beta-carborundum, Cu on the Si site, 3C polytype, charge -1, spin 1, about C3v symmetry, nucleus: C with 3 Si at 1.82 Å and 1 Cu at 1.99 Å, 1.99 Å from the atom with the most spin by DD-PBE0 on HSE06 geometries → isotropic ¹³C hyperfine coupling constant -2.49 MHz, anisotropic ¹³C HFC A_aniso (A∥ = A_iso + 2A_aniso) -0.60 MHz, spin density integrated over the atom's Voronoi cell 0.038 electrons